Calculated properties

LaRu₂Ge₂ (space group #139) was studied in DFT-PBEsol, where its shear modulus equals 64 GPa and its Young's modulus equals 166 GPa.
Li₉Co₈Al₁₉ (space group #162) was studied in DFT (r2SCAN), where its shear modulus equals 73 GPa and its Young's modulus equals 181 GPa.
dhcp La was studied in r2SCAN+rVV10, where its shear modulus equals 13 GPa and its Young's modulus equals 34 GPa. In experiments on it, the shear modulus is 14.3 GPa (α, 298 K) and the Young's modulus is 36.28 GPa.
ScTaO₄ (space group #109) was studied in DFT (r2SCAN), where its shear modulus equals 100 GPa and its Young's modulus equals 259 GPa.
NbMo₇Ge₄Si₁₂ (space group #123) was studied in DFT (r2SCAN), where its shear modulus equals 176 GPa and its Young's modulus equals 409 GPa.
Within r2SCAN+rVV10, TlAcTe₂ (space group #166) is found to have a shear modulus of 17 GPa and a Young's modulus of 43 GPa.
Within DFT (r2SCAN), Cu₄S₃ (space group #164) is found to have a shear modulus of 23 GPa and a Young's modulus of 64 GPa.
Within DFT (r2SCAN), In₂Cr₃O₁₂ (space group #230) is found to have a shear modulus of 23 GPa and a Young's modulus of 58 GPa.
Within DFT (r2SCAN), PdGeTeO₆ (space group #149) is found to have a shear modulus of 73 GPa and a Young's modulus of 190 GPa.
Within DFT (r2SCAN), Ni34PdPt4AuSnGe38B (space group Cm) is found to have a shear modulus of 65 GPa and a Young's modulus of 170 GPa.
RuRh₃ (space group #221) was studied in DFT (r2SCAN), where its shear modulus equals 179 GPa and its Young's modulus equals 448 GPa.
KNa₁₁Rh₆F₃₆ (space group #146) was studied in DFT (r2SCAN), where its shear modulus equals 19 GPa and its Young's modulus equals 48 GPa.
KCa7YCu7F32 (space group P2) was studied in r2SCAN+U, where its shear modulus equals 34 GPa and its Young's modulus equals 88 GPa.
Within DFT (r2SCAN), Zn₅Ga₃Al₂As₅S₅ (space group #25) is found to have a shear modulus of 40 GPa and a Young's modulus of 103 GPa.
Within DFT (r2SCAN), Nb4Mo7Au6Si20 (space group I4/mmm) is found to have a shear modulus of 115 GPa and a Young's modulus of 288 GPa.
Within r2SCAN+rVV10, Zn₃(OH)₂S₂ (space group #43) is found to have a shear modulus of 25 GPa and a Young's modulus of 67 GPa.
Within DFT (r2SCAN), BaRuIrB₂ (space group #15) is found to have a shear modulus of 61 GPa and a Young's modulus of 162 GPa.
NiMn₃Ge₄O₁₆ (space group #71) was studied in r2SCAN+U, where its shear modulus equals 132 GPa and its Young's modulus equals 337 GPa.
Within r2SCAN+rVV10, EuHg₇GaP₁₅ (space group #8) is found to have a shear modulus of 18 GPa and a Young's modulus of 46 GPa.
Within DFT (r2SCAN), Fe2Ga3 (space group P-3m1) is found to have a shear modulus of 61 GPa and a Young's modulus of 153 GPa.
Sc4TeS5 (space group C2/m) was studied in DFT (r2SCAN), where its shear modulus equals 38 GPa and its Young's modulus equals 94 GPa.
Ti₇Nb₂N₉ (space group #166) was studied in DFT (r2SCAN), where its shear modulus equals 195 GPa and its Young's modulus equals 483 GPa.
Within DFT (r2SCAN), LaLuTeO₆ (space group #19) is found to have a shear modulus of 53 GPa and a Young's modulus of 142 GPa.
Within DFT (r2SCAN), calcite-type ZnCO₃ is found to have a shear modulus of 58 GPa and a Young's modulus of 153 GPa.